Computed values

Task: estimate the rev-vdW-DF2 result for Y₄N₂S₂Se in C2/m.
Answer: calculated widest gap near the Fermi level 1.384 eV and calculated gap between filled and empty levels 1.384 eV

Q: What does HISS give for LuRbFr₂F₆(110) surface in Fm-3m (10.2 Å thick film)?
A: The calculated smallest direct gap is 7.710 eV.

Q: What does DFT-PBEsol give for the Sb_Ta defect in TaLaBa₂O₆ in R-3 (site fraction 1/4)?
A: The calculated widest gap near the Fermi level is 3.728 eV and the calculated gap between filled and empty levels is 3.728 eV.

Q: What does DFT-HSE06 give for Ga₃Cu₃Rh in P6₃/m?
A: The density of states within about 0.4 eV of the Fermi level is 0.288 states/eV per atom.